First-principles data

Calculations on SrPtP2 [P2/m] with PBEsol (remark: without LO-TO splitting) yield a maximum zone-center phonon frequency (no LO-TO splitting) of 393 1/cm.